Computed values

Sr2CaSbBr2Cl in P4/mmm by r²SCAN+D4 → atomic volume 35.0 Å³/atom
LiK2AgO2 in No. 139 by r2SCAN → m_e* 1.11 m₀
GaBN2 in No. 115 by r2SCAN (remark: doubtful: the cell and its end members may not have kept one structure) → excess enthalpy over a mechanical mixture of F-43m BN and F-43m GaN 349.8 meV per atom
NiAs-type magnesium selenide, +3% biaxial strain parallel to (0001), zero out-of-plane strain by r2SCAN → mean nearest-neighbour distance 2.789 Å, shortest Mg–neighbor distance in the first coordination shell 2.789 Å, longest Mg–neighbour distance in the first coordination sphere 2.789 Å
Hf2InN in No. 160 by revTPSS → atomic volume 16.5 Å³/atom
sodium thioantimonate (Na3SbS4) in No. 215 by LAK → m_e* 0.40 m₀
YGaCO in No. 166, -1.5% [1-100] uniaxial strain by PBEsol → strain energy 2.587 meV per atom, uniaxial normal stress (compression negative) -4.126 GPa
PbB2Se2S2 in C2 by PBEsol → ε_s 27.2